Computed values

Task: estimate the HISS result for a neutral F vacancy in Na2IrF6 (P-31m) (27-atom cell) (remark: doubtful).
Answer: theoretical widest band gap in the vicinity of the Fermi level 1.875 eV

Task: estimate the HSEsol result for Mo6Cr7 (R-3m).
Answer: density of states within about 0.4 eV of the Fermi energy 0.734 states/eV per atom

Q: What does HSE06+D3(BJ) give for a 2D slab of NiI3 (R-3) (1 layer)?
A: The magnetization M is 0.25 Bohr magnetons per atom.

Task: estimate the HSE12s result for the (100) face of BaSrBiF2 (I4mm) (8.2 Å film) (remark: doubtful: it includes the strain energy of another functional's geometry).
Answer: specific surface energy 0.58 J/m²

Task: estimate the HSE06 hybrid DFT result for Al6P3AsSb2 (P3m1).
Answer: theoretical widest band gap in the vicinity of the Fermi level 0.774 eV and theoretical energy gap between occupied and unoccupied states 0.774 eV

Task: estimate the r2SCAN+SOC result for the (001) face of Pt8PdAl2 (C2/m) (11.9 Å film).
Answer: theoretical Eg 0.00 eV

Task: estimate the SevenNet-l3i5 (machine-learned potential) result for VNbCSn (P-6m2).
Answer: G_VRH 48.03 GPa, E_Hill 131.8 GPa, single-crystal elastic constant C11 245.3 GPa, single-crystal elastic constant C12 144.0 GPa, single-crystal elastic constant C13 132.9 GPa and single-crystal elastic constant C33 240.3 GPa

Task: estimate the MACE-MPA-0+D3(BJ) (machine-learned potential) result for KHBr2 (P63/mmc) (remark: without LO-TO splitting).
Answer: highest phonon wavenumber at q = 0 (without LO–TO splitting) 1842 cm⁻¹

Q: What does PET-MAD-S 1.6 (machine-learned potential) give for In8Al (I4/mmm)?
A: The V/N is 24.9 Å³ per atom.

Q: What does r2SCAN+rVV10 give for the (100) face of MnCr2TeO8 (Cmmm) (9.5 Å film) (remark: not the ground state)?
A: The specific surface energy is 1.23 J/m².

Q: What does DFT (PBEsol) give for substitutional Co on the B site in c-BN (1 in 27)?
A: The total spin moment ms of the cell is 2 μB and the maximum local spin moment is 1.244 μB.

Task: estimate the DFT-LDA result for a neutral P-on-Ga antisite defect (site 3 of 8) in ordered GaP0.625As0.375 (P3m1) (48-atom cell, from the pure elements) (remark: doubtful: it includes the strain energy of another functional's geometry).
Answer: formation energy E_f 2.38 eV